crystal & symmetry & case & functional & isotropic ¹³C hyperfine coupling a [MHz] & axial ¹³C hyperfine coupling b (A∥ = a + 2b) [MHz] & net spin on the atom (in its Voronoi cell) [electrons] \\
\hline
4H-silicon carbide & P6$_{3}$mc, hexagonal & Al–Cl defect pair (Al$_{\mathrm{Si}}$–Cl$_{\mathrm{C}}$), 4H polytype, charge -1, spin 1/2, on the hexagonal site of C and the quasi-cubic site of Si, about C1 symmetry, nucleus: C with 4 Si at 1.88 to 1.89 Å, 4.39 Å from the atom with the most spin, mean of 2 alike & DD-PBE0 on HSE06 geometries & 24.9 & 1.26 & 0.015 \\
C & Fd-3m & Be on C's site next to Mg on C's site, charge -1, spin 1/2, about Cs symmetry, nucleus: C with 3 C at 1.49 to 1.51 Å and 1 Mg at 1.94 Å, 2.83 Å from the atom with the most spin, mean of 2 alike & DD-PBE0 on HSE06 geometries & 29.5 & 12.4 & 0.104 \\